The (010) surface of La3Pt2NiZnSn2 in Amm2 (12.9 Å film) was studied in DFT-HSE06, where its work function φ equals 2.56 eV.
Ca substituting for Y in YZrCo2 in P4/mmm (1 in 8) was studied in DFT (LDA), where its electronic density of states near the Fermi level (within about 0.4 eV) equals 0.888 states/eV per atom, its spin polarization near the Fermi level equals -3.53 %, its M_tot per cell equals 3.732 μ_B and its highest spin moment of any atom equals 0.324 μ_B.
Within HSE12, the (11-20) surface of VTa2NbC4 in R-3m (7.7 Å film) is found to have an electronic density of states near the Fermi level (within about 0.2 eV) of 0.292 states/eV per atom.
Within DFT (LDA), the (100) surface plane of tetragonal BaAuIn2Ge in I4mm (9.3 Å slab) is found to have a work function φ of 3.90 eV.